{"compound": "interstitial C atom at the NiAl(110) / N-terminated wz-AlN(000-1) coincidence heterointerface", "system": "1 solute per 0.93 nm², 8:11 surface unit cell match, twist angle 12.4°, AlN strain 3.7% and -2.7%", "method": "GGA-PBEsol", "remark": "not checked against measurements; an idealized interface, with no sites tried inside the AlN", "ground-state-site segregation energy from an interstitial site in bulk NiAl (negative if energetically favourable) [eV]": -1.81}